Simulation summary

| Crystal | Symmetry | Case | Method | Remark | Defect formation energy [eV] |
|---|---|---|---|---|---|
| Pt2S2SeTe | P2/m, monoclinic | neutral Se vacancy defect, vs. pure elements, 24 atoms/cell | rVV10 | - | 1.66 |
| Sc3Cu6Ga5 | C2/m | neutral Ga-on-Sc antisite (17-fold site), 28-atom cell, from the pure elements | r²SCAN | - | 2.64 |
| CrPtPdNi | F222 | neutral Ni-on-Pt antisite, 32-atom cell, from the pure elements | r²SCAN | doubtful: it includes the strain energy of another functional's geometry | 0.69 |
| ZrCu4Zn | F-43m | neutral Zr vacancy, 24-atom cell, from the pure elements | r²SCAN | - | 2.65 |
| Ag2Te3Mo3O16 | C2 | neutral O vacancy (site 6 of 8), 24-atom cell, from the pure elements | r²SCAN | - | 2.93 |
| ZrMo2Se4Te2 | - | neutral Te vacancy defect (next to 1 Mo and 2 Zr) in a sheet, vs. pure elements, 27 atoms/cell | HSE | doubtful: it includes the strain energy of another functional's geometry | 1.68 |
| MgSc2InN | P4/mmm, tetragonal | neutral Sc vacancy defect, vs. pure elements, 30 atoms/cell | PET-OMat-S (machine-learned potential) | - | 2.87 |
| Ca6MgGa | I4/mmm, tetragonal | neutral Ca interstitial, vs. pure elements, 32 atoms/cell | BEEF-vdW | doubtful: it includes the strain energy of another functional's geometry | 1.19 |
| Ta3WCo8 | P3m1 | neutral Co vacancy (site 3 of 4), 36-atom cell, from the pure elements | GGA-PBEsol | - | 2.30 |
| Nb3Mo | Fm-3m, cubic | neutral Mo vacancy defect, supercell size: 32 atoms, chemical potential limit: Mo-rich | optB86b-vdW | doubtful: it includes the strain energy of another functional's geometry | 3.54 |
| Sr2Au2Al | Fdd2, orthorhombic | neutral O interstitial defect, vs. pure elements, 30 atoms/cell | SOGGA | doubtful: it includes the strain energy of another functional's geometry | -4.63 |
| Sc2HfZn6 | P6/mmm, hexagonal | neutral Zn vacancy defect, vs. pure elements, 27 atoms/cell | r²SCAN | - | 1.96 |
| CsCO3 | R-3c, rhombohedral | neutral Cs vacancy defect, vs. pure elements, 40 atoms/cell | WC | doubtful: it includes the strain energy of another functional's geometry | 3.43 |
| Hf4SeS | P-6m2 | neutral O interstitial, 24-atom cell, from the pure elements | r²SCAN | doubtful | -5.21 |
| Y3Fe2Co6Ni | C2/m | neutral Y vacancy (16-fold site), 36-atom cell, from the pure elements | GGA-PBEsol | doubtful: it relaxed to a cell whose proportions differ from the given one's by over 8% | 2.54 |
| Ga6P4AsSb | Pm, monoclinic | neutral P-on-Ga antisite (site 1 of 6), vs. pure elements, 24 atoms/cell | LDA | doubtful: it includes the strain energy of another functional's geometry | 2.24 |
| Sc5Pd4Si6 | C2/m, monoclinic | neutral O interstitial defect, vs. pure elements, 30 atoms/cell | SevenNet-l3i5 (machine-learned potential) | - | -3.02 |
| ScHfPt6 | P4/mmm | neutral Pt vacancy (next to 4 Hf and 8 Pt), 32-atom cell, from the pure elements | r²SCAN | doubtful | 2.13 |
| La2Pt3InSi4 | P-4m2, tetragonal | neutral Pt vacancy defect (5-fold site), vs. pure elements, 30 atoms/cell | SOGGA | doubtful: it includes the strain energy of another functional's geometry | 2.83 |
| Ca2PtNi3 | R-3m, rhombohedral | neutral N interstitial defect, vs. pure elements, 24 atoms/cell | HSE | doubtful: it includes the strain energy of another functional's geometry | -0.52 |
| Au3InGaSn | P21/m, monoclinic | neutral Sn vacancy defect, vs. pure elements, 24 atoms/cell | PET-OMAD-S (machine-learned potential) | - | 1.12 |
| Ba2As | Fm-3m, cubic | neutral Ba-on-As antisite, supercell size: 24 atoms, chemical potential limit: As-rich | r²SCAN | - | 7.43 |
| Y5IrZn4 | P4/mmm, tetragonal | neutral Zn-on-Y antisite (site 3 of 3), vs. pure elements, 40 atoms/cell | r2SCAN+SOC | doubtful: it includes the strain energy of another functional's geometry | 1.61 |
| Mg6CoNiO8 | P4/mmm, tetragonal | neutral O vacancy defect (next to 5 Mg and 1 Ni), vs. pure elements, 32 atoms/cell | GGA-PBEsol | doubtful | 5.07 |